First-principles data

According to HISS, triclinic ordered WSe0.75S0.75Te0.5 in No. 1 has a theoretical band gap of 1.4 eV.